Calculated properties

compound; system; measured; method; lattice parameter a [Å]; lattice parameter c [Å]; ρ_calc [g/cm3]; average nearest-neighbor distance ⟨dNN⟩ [Å]; min. N–1NN distance [Å]; maximum first-shell N–neighbour separation r_max [Å]
NiAs-type molybdenum mononitride; +1.5% equibiaxial strain in (11-20); unstrained MoN (hexagonal): density 9.2 g/cm³ (298 K); r2SCAN meta-GGA; 2.878; 5.760; 8.954; 2.189; 2.189; 2.195